Simulation summary

hydroxylated α-cristobalite SiO$_2$(101) (4.9 OH/nm², single silanols), etch step (*O)3Si(NH2) + HF(g) + H2O(g) → (*O)2SiF(NH2) + *OH + H2O(g) (HF breaking the Si-O back bond, with H2O as the proton's relay), simulation box with 1.63 nm² in-plane area by rev-vdW-DF2//r²SCAN+rVV10 (remark: not checked against measurements) → energy change on co-adsorbing the two unreacted molecules (negative means bound) -1.25 eV, ΣE(isolated products) − ΣE(isolated reactants) 0.33 eV, energy of the separated products relative to the separated reactants for the best site found -0.37 eV, ΔE (separated reactants → adsorbed products) -0.15 eV